DFT results

Within r²SCAN, a Zn atom (bonded to 4 O; 2.60 Å from the defect) at an O vacancy holding one H (charge +1; as H on metal; the missing O was bonded to 3 In and 1 Zn; nearest metals In at 2.0 Å, In at 2.3 Å, In at 2.5 Å, Zn at 2.6 Å and Zn at 2.6 Å) in amorphous In-Zn oxide (In:Zn = 1:1) (remark: not checked against measurements; a learned potential made the glass; without the cell's charged background, about 0.2 eV higher per unit of positive charge; with the core hole its sign may differ) is found to have a Zn 1s XPS binding energy shift (initial-state approximation) referenced to the mean of all Zn sites in the defect-free film of 0.02 eV and a Zn 1s binding energy shift in the initial-state approximation, relative to the same atom without the defect of -0.15 eV.

the sublimation of solid ZnCl2 to gaseous ZnCl2 (framework structure, space group P21/c, 12 formula units per primitive cell) was studied in PBE0-D4//rev-vdW-DF2 (remark: the same calculation in rev-vdW-DF2 missed its lab check on differences between like compounds), where its magnitude of the static lattice energy (vibrations neglected) equals 146.7 kJ/mol, its Δ_subH at 298 K equals 143.3 kJ/mol and its D4 dispersion contribution to the static sublimation energy equals 49.9 kJ/mol.

Fe_{i} in 4H-silicon carbide was studied in G0W0 from r2SCAN + r2SCAN relaxation energies (remark: a lower state may be missing; less sure for a partly filled d or f shell; the host's gap may be too narrow; not converged with the cell's size; not checked against measurements), where its (-2/-1) defect level above the top of the valence band equals 2.81 eV.

Within r²SCAN, a nearest-neighbor H_{i}–F_{O} pair in monoclinic gallium(III) oxide (charge 0, at a 3-fold site of O, C1 symmetry, local vibrational mode: the 3rd highest of 3, a bend or wag of H across its bonds to Ga and Ga) is found to have a ν_harm of 1039 cm^-1.